Computed values

Within r2SCAN meta-GGA, an O atom (bonded to 3 In and 1 Ga; 3.01 Å from the defect) at an O vacancy holding one H (charge +1; as H on metal; the missing O was bonded to 2 In and 1 Ga; nearest metals In at 2.0 Å, In at 2.1 Å, Ga at 2.8 Å, In at 3.1 Å and Ga at 3.2 Å) in In-Ga-O in the amorphous phase (In:Ga at. ratio 2:1) (remark: not checked against measurements; a learned potential made the glass; includes a lasting rearrangement of the glass; without the cell's charged background, about 0.2 eV higher per unit of positive charge; with the core hole its sign may differ) is found to have an initial-state O 1s binding-energy shift (relative to its element's mean in the defect-free film) of -0.09 eV and an initial-state O 1s binding-energy shift (relative to the same atom without the defect) of -0.15 eV.

Within B2GP-PLYP-D3(BJ)//ωB97X-D3(BJ), the gas-phase ion-pair formation e⁻ + Rh(CO)(PH3) → Rh(PH3)⁻ + CO⁺ + e⁻ (remark: not checked against measurements; a ground state's spin is unsure) is found to have a thermochemical threshold energy at 0 K of 15.57 eV.

Within HSE06 on r²SCAN+rVV10 geometries, a free-standing (011) slab of polar orthorhombic (Pca21) HfO2 with 8 cation layers (ε_biaxial = +1.5%, bare slab, polar axis ∥ [001]) (remark: not checked against measurements) is found to have an energy of the equally strained crystal that it was cut from relative to the bulk monoclinic (P21/c) phase without strain of 87.7 meV per cation.

GeCl4 adsorbed on Si0.5Ge0.5(100)-(2×1), with one H on each dimer atom (coverage 0.82 per nm², reacted: split into GeCl3 (on Ge) and Cl (on Si), 1 Ge-Cl bond opened) was studied in RPBE-D3//r²SCAN+rVV10 (remark: not checked against measurements; one random arrangement of the alloy; other products may be lower), where its reactive adsorption energy from the gas (negative if exothermic) equals -1.02 eV.

Within HISS + transition-state theory with a kT/h prefactor, a trivalent silicon defect (neighbors: 2 Ge + 1 Si) near the interface of Si-lattice-matched strained Si0.75Ge0.25(001) with a HfO2-on-SiO2 dielectric (0.6 Å into the Si0.75Ge0.25 from interface 4, the lower (001) face of Si0.75Ge0.25 against SiO2, total charge +1, reaction: Si-H + H in a bond of the channel → bare Si + H2) (remark: one path at one site in one model; an end point may not be fully relaxed; the same calculation in HSE06 missed its lab check) is found to have a log10 of the zero-point-corrected forward rate per second (at 125 °C) of 2.8 and a log10 of the zero-point-corrected forward rate per second (at 400 °C) of 7.2.

the sublimation Mo4F20(s) → Mo4F20(g) (molecular crystal, space group C2/m, 1 formula unit per primitive cell) was studied in r²SCAN+rVV10//rev-vdW-DF2 (remark: the same calculation in rev-vdW-DF2 missed its lab check on differences between like compounds), where its static sublimation energy (no vibrations) equals 141.0 kJ/mol and its sublimation enthalpy at 298 K equals 135.9 kJ/mol.

Within HSE06 hybrid DFT, a near-interfacial C atom occupying one Si site in a stack of SiO2 on the polar planes of 4H-SiC (0.8 Å into the 4H-SiC from interface 1, the Si face, (0001), of 4H-SiC against SiO2, at a site bonded to 3 C + 1 O) (remark: one site in one model; this method missed its lab check) is found to have an isotropic C-13 hyperfine coupling of the atom with the most spin (charge state -1) of 125.3 MHz.

Within RPBE, a 5-atom W cluster on bare TiN(111), ending in Ti (unreacted with the surface) (remark: the same calculation in r2SCAN+rVV10 missed its lab check; the slab's magnetism may be an artefact) is found to have an energy of the heaped or upright form less the flat-lying form of 0.97 eV.